regular Si atom (as a self-trapping site) near the interface of SiO2 on Si3N4, d = 5.4 Å from interface 1 into a-Si3N4, local coordination 4 × N / HSE06 (remark: one site in one model; the glass itself may hold the carrier; the carrier is trapped on other atoms nearby; not converged with the cell's size; this method missed its lab check) / E(-1/-2) − E_V, with E_V of amorphous Si3N4 4.04 eV / energy from the -1/-2 transition level up to the amorphous Si3N4 CBM 0.41 eV / E(-1/-2) − E_V, with E_V of amorphous SiO2 6.45 eV / energy from the -1/-2 transition level up to the amorphous SiO2 CBM 1.02 eV